Simulation summary

According to r2SCAN, an O atom (neighbours Ga at 1.84 Å (which has 4 O), Zn at 1.90 Å (3 O), Zn at 1.95 Å (4 O); 2.86 Å from the defect) at an O vacancy (charge 0; the missing O was bonded to 4 Zn; nearest metals Zn at 1.6 Å, Zn at 1.7 Å, Zn at 1.7 Å, Zn at 2.0 Å and Zn at 3.1 Å) in gallium zinc oxide (amorphous, 1 Ga per 5 Zn) (remark: not checked against measurements; a learned potential made the glass; with the core hole its sign may differ) has an initial-state O 1s core-level shift (CLS) from the mean O binding energy in the defect-free film of -0.10 eV and an initial-state contribution to the O 1s binding energy shift, referenced to the same atom with no defect present of 0.15 eV.
At the r2SCAN level, an O atom (bonded to 3 In and 1 Ga; 2.82 Å from the defect) at an O vacancy holding one H (charge -1; as H on metal; the missing O was bonded to 2 In and 1 Ga; nearest metals In at 1.9 Å, In at 2.0 Å, Ga at 2.8 Å, In at 3.4 Å and In at 3.4 Å) in indium gallium oxide (amorphous, 2 In per 1 Ga) (remark: not checked against measurements; a learned potential made the glass; it may ionize in a larger cell; metals trap two of the electrons, and in HSE06 such forms are almost never as stable as charge +1; includes a lasting rearrangement of the glass; without the cell's charged background, about 0.2 eV higher per unit of positive charge; with the core hole its sign may differ) shows an initial-state O 1s core-level shift (CLS) from the mean O binding energy in the defect-free film of 0.02 eV and an initial-state contribution to the O 1s binding energy shift, referenced to the same atom with no defect present of -0.56 eV.
According to r2SCAN, an O atom (bonded to 3 In and 1 Zn; 2.73 Å from the defect) at an O vacancy holding two H (charge +2; as one H on metal and a hydroxyl; the missing O was bonded to 4 In; nearest metals In at 1.9 Å, In at 2.4 Å, In at 2.5 Å, In at 2.9 Å and Zn at 3.5 Å) in indium zinc oxide (amorphous, 2 In per 1 Zn) (remark: not checked against measurements; a learned potential made the glass; without the cell's charged background, about 0.2 eV higher per unit of positive charge; with the core hole its sign may differ) has an initial-state O 1s core-level shift (CLS) from the mean O binding energy in the defect-free film of 0.30 eV and an initial-state contribution to the O 1s binding energy shift, referenced to the same atom with no defect present of 0.55 eV.
At the r2SCAN level, an O atom (bonded to 1 Ga and 3 Zn; 3.36 Å from the defect) at an O vacancy with one H 4.0 Å away (charge -1; as H on metal; the missing O was bonded to 2 Ga and 2 Zn; the metals nearest to the vacant site are Ga at 1.3 Å, Zn at 1.8 Å, Zn at 2.0 Å, Zn at 3.1 Å and Ga at 3.6 Å) in a-InGaZnO (In:Ga:Zn = 1:3:6) (remark: not checked against measurements; a learned potential made the glass; metals trap two of the electrons, and in HSE06 such forms are almost never as stable as charge +1; includes a lasting rearrangement of the glass; without the cell's charged background, about 0.2 eV higher per unit of positive charge; with the core hole its sign may differ) shows an initial-state O 1s core-level shift (CLS) from the mean O binding energy in the defect-free film of -0.11 eV and an initial-state contribution to the O 1s binding energy shift, referenced to the same atom with no defect present of -0.14 eV.
At the r2SCAN level, an O atom (bonded to 2 Ga and 1 Zn; 2.76 Å from the defect) at an O vacancy (charge 0; the missing O was bonded to 3 Ga; nearest metals Ga at 1.5 Å, Ga at 1.6 Å, Ga at 2.2 Å, Ga at 3.1 Å and Zn at 3.5 Å) in amorphous Ga-Zn oxide (Ga:Zn = 5:1) (remark: not checked against measurements; a learned potential made the glass; with the core hole its sign may differ) shows an initial-state O 1s core-level shift (CLS) from the mean O binding energy in the defect-free film of -0.05 eV and an initial-state contribution to the O 1s binding energy shift, referenced to the same atom with no defect present of 0.05 eV.
At the r2SCAN level, an O atom (bonded to 2 In and 1 Zn; 1.52 Å from the defect) at interstitial H (charge +1; as a hydroxyl; nearest metals Zn at 2.5 Å, In at 2.6 Å, In at 2.6 Å, In at 2.7 Å and In at 3.1 Å) in indium zinc oxide (amorphous, 1 In per 1 Zn) (remark: not checked against measurements; a learned potential made the glass; includes a lasting rearrangement of the glass; without the cell's charged background, about 0.2 eV higher per unit of positive charge; with the core hole its sign may differ) shows an initial-state O 1s core-level shift (CLS) from the mean O binding energy in the defect-free film of 0.36 eV and an initial-state contribution to the O 1s binding energy shift, referenced to the same atom with no defect present of 0.29 eV.
According to r2SCAN, an O atom (neighbours Ga at 1.85 Å (which has 4 O), Ga at 1.88 Å (5 O), Ga at 1.93 Å (4 O); 2.61 Å from the defect) at an O vacancy (charge 0; the missing O was bonded to 2 Ga and 1 Zn; nearest metals Ga at 1.4 Å, Zn at 1.7 Å, Ga at 1.8 Å, Zn at 3.3 Å and Ga at 3.5 Å) in gallium zinc oxide (amorphous, 2 Ga per 1 Zn) (remark: not checked against measurements; a learned potential made the glass; with the core hole its sign may differ) has an initial-state O 1s core-level shift (CLS) from the mean O binding energy in the defect-free film of 0.19 eV and an initial-state contribution to the O 1s binding energy shift, referenced to the same atom with no defect present of 0.28 eV.
According to r2SCAN, an O atom (bonded to 3 In and 1 Ga; 2.56 Å from the defect) at an O vacancy (charge +2; the missing O was bonded to 3 In and 1 Ga; nearest metals In at 2.2 Å, In at 2.3 Å, Ga at 2.4 Å, In at 2.5 Å and In at 3.3 Å) in a-InGaZnO (In:Ga:Zn = 2:1:1) (remark: not checked against measurements; a learned potential made the glass; without the cell's charged background, about 0.2 eV higher per unit of positive charge; with the core hole its sign may differ) has an initial-state O 1s core-level shift (CLS) from the mean O binding energy in the defect-free film of 0.54 eV and an initial-state contribution to the O 1s binding energy shift, referenced to the same atom with no defect present of 0.34 eV.